Calculated properties

tetragonal HfFe4Ge6 (#121) by HISS+SOC => theoretical largest energy gap near the Fermi level 0.797 eV, theoretical ε(lowest unoccupied) − ε(highest occupied) 0.797 eV
orthorhombic Nb3Mo13 (#38), neutral carbon interstitial, periodic cell with 32 atoms by GGA-PBEsol => near-Fermi-level density of states (DOS, window half-width ≈ 0.4 eV) 0.598 states/eV per atom
monoclinic La5Ni5Cu2 (#12), substitutional yttrium on the lanthanum site (11-fold site), on 1 of 15 sublattice sites by HSE => energy of substitution -0.20 eV
Sn3O4 (P21/c), Pt substituting for Sn (6-fold site), 1 in 12 by r2SCAN+rVV10 => energy of substitution 4.05 eV